Computed values

When LaZnAsSe [R-3m] is calculated with r2SCAN+rVV10, the lattice strain on going from bulk to free-standing monolayer is -0.3 %, the interlayer spacing in the crystal is 13.16 Å and the minimum interatomic separation between neighbouring layers is 3.91 Å.

We ran r2SCAN+rVV10 on BaZn [P6₃/mmc] and found that its lattice strain on going from bulk to free-standing monolayer is 0.2 %, its interlayer spacing in the crystal is 8.31 Å and its minimum interatomic separation between neighbouring layers is 4.95 Å.

When Mg₃CoCl₈ [R-3m] is calculated with r2SCAN+U+rVV10, the lattice strain on going from bulk to free-standing monolayer is 0.0 %, the interlayer spacing in the crystal is 5.82 Å and the minimum interatomic separation between neighbouring layers is 3.71 Å.

When Hf₃Se₂ [I4/mmm] is calculated with r2SCAN+rVV10, the lattice strain on going from bulk to free-standing monolayer is -0.2 %, the interlayer spacing in the crystal is 8.41 Å and the minimum interatomic separation between neighbouring layers is 3.70 Å.

When Ba₂PdZn [R3m] is calculated with r2SCAN+rVV10, the lattice strain on going from bulk to free-standing monolayer is 0.0 %, the interlayer spacing in the crystal is 8.36 Å and the minimum interatomic separation between neighbouring layers is 4.88 Å.

We ran r2SCAN+rVV10 on MgAsS₃ [C2/m] and found that its lattice strain on going from bulk to free-standing monolayer is 0.0 %, its interlayer spacing in the crystal is 6.57 Å and its minimum interatomic separation between neighbouring layers is 3.72 Å.

When IrTeSe [P3m1] is calculated with r2SCAN+rVV10, the lattice strain on going from bulk to free-standing monolayer is -2.4 %, the interlayer spacing in the crystal is 5.24 Å and the minimum interatomic separation between neighbouring layers is 3.38 Å.

When Bi₂TeSe₂ [R3m] is calculated with r2SCAN+rVV10, the lattice strain on going from bulk to free-standing monolayer is -0.4 %, the interlayer spacing in the crystal is 10.02 Å and the minimum interatomic separation between neighbouring layers is 3.81 Å.